DFT results

formula, space group, theory, remark, hole mass (harmonic mean over directions) [m_e]
InGaSe3, P21/m, optB88-vdW, -, 0.590
Cs2B2ZrO6, R-3m, mBJ, doubtful, 2.086